Q: What does r²SCAN+rVV10 give for K$_{6}$OCl$_{3}$ (R-3c)?
A: The NN K–O separation is 2.55 angstrom and the NN K–Cl separation is 3.20 angstrom.

Task: estimate the DFT (r2SCAN) result for KTeF6 (R-3m).
Answer: NN Te–F separation 1.96 angstrom and NN K–F separation 2.86 angstrom

Task: estimate the r²SCAN+rVV10 result for Ba$_{4}$RhP (C2/m).
Answer: NN Ba–Rh separation 3.03 angstrom and NN Ba–P separation 3.13 angstrom

Task: estimate the DFT (r2SCAN) result for P$_{3}$Te$_{2}$O$_{12}$ (R-3).
Answer: NN P–O separation 1.50 angstrom and NN Te–O separation 2.00 angstrom

Q: What does DFT (r2SCAN) give for CuAlOTe (P4/nmm)?
A: The NN Al–O separation is 1.95 angstrom, the first-neighbor distance r(Cu–Cu) is 2.54 angstrom and the NN Cu–Te separation is 2.61 angstrom.

Q: What does DFT (r2SCAN) give for Ba$_{2}$AlGe (P2$_{1}$/m)?
A: The NN Al–Ge separation is 2.66 angstrom and the NN Ba–Ge separation is 3.48 angstrom.

Task: estimate the DFT (r2SCAN) result for SrLaGa (Cmcm).
Answer: first-neighbor distance r(Ga–Ga) 2.64 angstrom, NN La–Ga separation 3.23 angstrom and NN Sr–Ga separation 3.46 angstrom

Task: estimate the DFT (r2SCAN) result for La2Y2Ge2N (I4/mmm).
Answer: NN Y–N separation 2.32 angstrom, NN La–N separation 2.78 angstrom and NN Y–Ge separation 3.14 angstrom

Task: estimate the r²SCAN+rVV10 result for Cs2KU2S7 (Cmcm).
Answer: NN U–S separation 2.44 angstrom, NN Cs–S separation 3.53 angstrom and NN K–S separation 3.59 angstrom

Task: estimate the r²SCAN+rVV10 result for Cs$_{6}$InS$_{4}$ (P6$_{3}$mc).
Answer: NN In–S separation 2.50 angstrom and NN Cs–S separation 3.50 angstrom

Q: What does DFT (r2SCAN) give for Ba$_{3}$ReN$_{4}$ (Pmn2$_{1}$)?
A: The NN Re–N separation is 1.82 angstrom and the NN Ba–N separation is 2.54 angstrom.

Q: What does DFT (r2SCAN) give for Sr$_{6}$ON$_{2}$F$_{3}$ (C2/m)?
A: The NN Sr–F separation is 2.49 angstrom, the NN Sr–O separation is 2.55 angstrom and the NN Sr–N separation is 2.57 angstrom.

Task: estimate the DFT (r2SCAN) result for YMn3Ni2 (Amm2).
Answer: NN Mn–Ni separation 2.52 angstrom and NN Y–Ni separation 2.90 angstrom

Q: What does DFT (r2SCAN) give for Bi$_{7}$O$_{4}$(PO$_{4}$)$_{4}$ (P-1)?
A: The NN P–O separation is 1.53 angstrom and the NN Bi–O separation is 2.19 angstrom.

Task: estimate the r²SCAN+rVV10 result for Ca$_{5}$Sb$_{2}$As (Pnma).
Answer: NN Ca–As separation 2.92 angstrom and NN Ca–Sb separation 3.20 angstrom

Task: estimate the r²SCAN+U result for Zn2V3O8 (P1).
Answer: NN V–O separation 1.75 angstrom and NN Zn–O separation 1.93 angstrom